transition-state theory on rev-vdW-DF2//r2SCAN+rVV10 run on bare Ru(0001) surface, trimethylaluminium adsorbed on a full inhibitor layer of acetic acid (bound by AcOH → C2H3O2* + ½ H2; 7.6 per nm²), lateral cell area: 1.57 nm² (remark: not checked against measurements; the inhibitors move aside, over an unknown barrier; with estimated vibrations) finished: Arrhenius parameter Ea of molecular desorption at 250 °C = 0.65 eV, 150 °C rate constant for desorption as the intact molecule, as log10(k/s⁻¹) = 10.8, 250 °C rate constant for desorption as the intact molecule, as log10(k/s⁻¹) = 12.3
harmonic transition-state theory on optB88-vdW//rev-vdW-DF2 run on *RhH(PF3)2 → *Rh(PF3)2 + *H over Rh(111) (remark: the same calculation in rev-vdW-DF2 missed its lab check on barriers) finished: log10 of the backward rate constant in site⁻¹ s⁻¹ at 300 °C and unit coverages = 12.5
r2SCAN+rVV10//rev-vdW-DF2 run on Al/Ir-terminated IrAl(110) with adsorbed AlCl2 (remark: the same calculation in rev-vdW-DF2 missed its lab check) finished: E_f [reference phases: Al(s), HCl(g), H2(g)] = -4.31 eV
r2SCAN run on 3C-SiC (space group F-43m), interstitial Sn (Sn_i) diffusion, path: the lowest for long-range travel, charge +4 (remark: a rival form or path lies close; not checked against measurements) finished: migration volume ΔVm = ∂Em/∂P = 2.4 Å^3, dE_m/dε for in-plane biaxial strain, (001) plane (ε > 0 in tension, min. over orientations) = -173 meV/%, biaxial strain sensitivity of the activation energy for migration, (001) plane, tension positive, signed maximum over orientations = 19 meV/%, lower limit over orientations of the slope of hopping barrier versus tensile strain, uniaxial loading along [110] = -188 meV/%, (∂Em/∂ε)_max over orientations, uniaxial stress along [110], tension positive = 71 meV/%
dielectric-dependent r2SCAN hybrid on r2SCAN geometries run on aluminum arsenide (AlAs) (space group F-43m), perfect 0° (screw) dislocation, Burgers vector 1/2⟨110⟩, line along ⟨110⟩, core structure: glide set, reconstructed with a double period, dipole array with cores 20 Å apart (remark: the same calculation in HSE06 missed its lab check) finished: highest occupied level relative to the bulk VBM (bulk band gap 2.35 eV) = 0.24 eV, lowest unoccupied level relative to the bulk VBM (bulk band gap 2.35 eV) = 1.99 eV
RPBE//rev-vdW-DF2 run on the reaction CH3C(CH2)CH3* → CH3C(CH)CH3* + H* on Al-terminated Al3Ti(110) (remark: not checked against measurements) finished: reaction energy with each species adsorbed separately = 0.52 eV
r2SCAN run on InGaZnO4 in the amorphous phase, Ga atom (bonded to 4 O; 3.67 Å from the defect) at interstitial H (charge -1; as H on metal; nearest metals Zn at 1.7 Å, In at 1.9 Å, Zn at 2.7 Å, In at 2.9 Å and Ga at 3.3 Å) (remark: such values missed their lab check; a learned potential made the glass; usually not the lowest form at this charge; includes a lasting rearrangement of the glass) finished: ⁷¹Ga quadrupole coupling C_Q (eQV_zz/h) = 24.0 MHz, quadrupolar asymmetry parameter ηQ = 0.46
PBEsol + dilute-defect thermodynamics run on Al2Lu intermetallic (space group Fd-3m), antisite Al on the Lu sublattice (remark: not checked against measurements) finished: effective formation energy at 300 °C in the stoichiometric crystal = 1.50 eV, effective defect formation energy E_f,eff from the local Arrhenius slope of concentration at 300 °C, off-stoichiometric with 0.2 at.% excess Al = 0.00 eV, effective defect formation energy E_f,eff from the local Arrhenius slope of concentration at 300 °C, off-stoichiometric with 0.2 at.% excess Lu = 2.99 eV
r2SCAN run on Si (space group Fd-3m), (210) surface, 18.2 Å slab, with a stepped cut in a cell of 6.66 × 10.18 Å at 103° (remark: may be a surface state) finished: ionisation potential (vacuum level minus highest occupied level) = 5.20 eV
transition-state theory on PBEsol with r2SCAN+rVV10's prefactor run on H monomer on Ir(111) (remark: the same calculation in r2SCAN+rVV10 missed its lab check on barriers; only a scale, as the barrier is under 3 kT) finished: hopping rate per path in the easiest direction at 25 °C = 4e+12 s⁻¹, hopping rate per path in the easiest direction at 100 °C = 5.4e+12 s⁻¹, hopping rate per path in the easiest direction at 250 °C = 7.8e+12 s⁻¹, hopping rate per path in the easiest direction at 400 °C = 9.7e+12 s⁻¹
HSE06 on r2SCAN geometries run on amorphous In-Ga-Zn oxide (In:Ga:Zn = 1:4:1), Ga atom (bonded to 4 O at 1.82 to 1.90 Å) (the highest in coupling of 3 such), defect-free, quenched sample 1 (remark: such values missed their lab check; a learned potential made the glass) finished: ⁷¹Ga quadrupole coupling C_Q (eQV_zz/h) = 13.8 MHz
RPBE run on SiO2 (space group P3_121), trigonal α-quartz lattice, stretched along [10-10], other strains unconstrained (remark: the same calculation in r2SCAN missed its lab check; another distortion may set in much earlier; the crystal gives way abruptly) finished: ideal tensile strength (first maximum of the true stress) = 53.8 GPa
HSE06-D3(BJ) on r2SCAN+rVV10 geometries run on bilayer of WSSe (Se-W-S from the bottom) on WSe2 midway between AbA BaB and AbA CbC stacking, anion positions in capital letters, lowest plane first, strained to remove the lattice mismatch (remark: not checked against measurements; sensitive to the layer spacing, which this method didn't relax) finished: relative energy with respect to AbA BaB stacking = 43.64 meV per unit cell
r2SCAN run on amorphous indium gallium zinc oxide with an atomic ratio of In:Ga:Zn = 2:2:1, O atom (bonded to 1 In and 2 Ga at 1.88 to 2.16 Å), pristine structure from quench run 8 (remark: such values missed their lab check; a learned potential made the glass) finished: ¹⁷O quadrupole coupling constant (C_Q) = 4.86 MHz, quadrupolar asymmetry parameter ηQ = 0.13
HSE06 run on single platinum atom adsorbed on a suspended InSe monolayer (remark: such sites, shapes and spins missed their lab check) finished: total magnetic moment (spin only) in charge state +1 = 1 μB, nearest-neighbor distance of the Pt atom (to Se) in the +1 charge state = 2.30 Å, Bader charge of the Pt atom in charge state +1 = -0.34 e, total magnetic moment (spin only) in charge state 0 = 0.0 μB, nearest-neighbor distance of the Pt atom (to Se) in the 0 charge state = 2.42 Å, Bader charge of the Pt atom in charge state 0 = -0.44 e
r2SCAN run on amorphous In-Ga-Zn oxide (In:Ga:Zn = 3:1:1), O atom (bonded to 3 In; 3.45 Å from the defect) at an O vacancy (charge +2; the missing O was bonded to 3 In and 1 Ga; nearest metals Ga at 2.1 Å, In at 2.5 Å, In at 2.5 Å, In at 2.7 Å and In at 3.3 Å) (remark: not checked against measurements; a learned potential made the glass; without the cell's charged background, about 0.2 eV higher per unit of positive charge; with the core hole its sign may differ) finished: initial-state O 1s core-level shift (CLS) from the mean O binding energy in the defect-free film = -0.33 eV, initial-state O 1s core-level shift (CLS) from the same atom's binding energy in the pristine structure = 0.11 eV